Simulation summary

We ran r2SCAN+U on the manganese gallium chromium oxide Mn2GaCrO6 [P1] and found that its E_form is -2.10 eV per atom.

We ran DFT-r2SCAN on Sr2Pt4Ga3P [P-4m2] and found that its E_form is -0.93 eV per atom.

We ran DFT-r2SCAN on the lanthanum copper silicide La2Cu2Si3 [Cmcm] and found that its E_form is -0.63 eV per atom.

As measured, LaF3 (P-3c1) has a formation enthalpy of -4.488 eV/atom. When LaF3 (lanthanum trifluoride) [P6_3/mmc] is calculated with DFT-r2SCAN, the E_form is -4.49 eV per atom.

When Pr(ClO3)3·2H2O [P2_12_12_1] is calculated with r2SCAN+rVV10, the E_form is -0.89 eV per atom.

We ran DFT-r2SCAN on Cu2MnSnSe3S [Cm] and found that its E_form is -0.52 eV per atom.

We ran DFT-r2SCAN on the silver bismuth niobium oxide AgBi5Nb4O18 [Cm] and found that its E_form is -2.09 eV per atom.

When the lanthanum aluminum selenide La2Al2Se [R-3m] is calculated with r2SCAN+rVV10, the E_form is -1.24 eV per atom.

When the lutetium mercury sulfide Lu2HgS4 [Fd-3m] is calculated with DFT-r2SCAN, the E_form is -1.74 eV per atom.

When C7H7NO4 [Pna2_1] is calculated with r2SCAN+rVV10, the E_form is -0.24 eV per atom.

When the Y-Nb-Fe compound YNbFe2 [P4/mmm] is calculated with DFT-r2SCAN, the E_form is 0.18 eV per atom.

We ran DFT-r2SCAN on the scandium zirconium silicide Sc2Zr3Si4 [P2_1/c] and found that its E_form is -0.88 eV per atom.

When Ti3SeCl7 [P3] is calculated with r2SCAN+U+rVV10, the E_form is -1.79 eV per atom.

We ran DFT-r2SCAN on Co13Zn3 [Amm2] and found that its E_form is 0.01 eV per atom.

When the potassium sodium cadmium oxide KNaCdO2 [C2/c] is calculated with DFT-r2SCAN, the E_form is -1.32 eV per atom.

We ran DFT-r2SCAN on the potassium lead fluoride K2Pb3F8 [C2/m] and found that its E_form is -2.59 eV per atom.

When C8H14O10 [P2_1/c] is calculated with r2SCAN+rVV10, the E_form is -0.81 eV per atom.

When the cesium potassium molybdenum bromide CsKMoBr6 [P312] is calculated with r2SCAN+U+rVV10, the E_form is -1.22 eV per atom.

We ran DFT-r2SCAN on Ta2BP [P63/mmc] and found that its E_form is -0.93 eV per atom.

We ran DFT-r2SCAN on Nb2CrMn5B2 [P4/mbm] and found that its E_form is -0.21 eV per atom.

We ran DFT-r2SCAN on Sn2ClF3 [P2_13] and found that its E_form is -2.12 eV per atom.

When the Mg-Cu-In compound MgCu8In3 [P3m1] is calculated with DFT-r2SCAN, the E_form is -0.07 eV per atom.

We ran DFT-r2SCAN on the calcium palladium gold germanide CaPdAuGe [P4/nmm] and found that its E_form is -0.68 eV per atom.

When the barium gold zinc germanide Ba2Au3Zn4Ge [P-4m2] is calculated with DFT-r2SCAN, the E_form is -0.49 eV per atom.

When the cesium rubidium vanadium oxide Cs3RbV2O7 [C2/m] is calculated with DFT-r2SCAN, the E_form is -2.48 eV per atom.

When YZr2Rh [Immm] is calculated with DFT-r2SCAN, the E_form is -0.39 eV per atom.

When ScNi6Zn6 [Immm] is calculated with DFT-r2SCAN, the E_form is -0.27 eV per atom.

We ran DFT-r2SCAN on the potassium sodium gold arsenide KNa3Au2As2 [Pm] and found that its E_form is -0.57 eV per atom.

When Tl2GeTe3 [Pnma] is calculated with r2SCAN+rVV10, the E_form is -0.25 eV per atom.

We ran DFT-r2SCAN on the Ca-Mg-Ag-Zn compound CaMgAgZn [F-43m] and found that its E_form is -0.19 eV per atom.

We ran DFT-r2SCAN on the hafnium zinc aluminum carbide Hf4ZnAlC2 [P-6m2] and found that its E_form is -0.69 eV per atom.

When Pd8Al2Ge [Immm] is calculated with DFT-r2SCAN, the E_form is -0.56 eV per atom.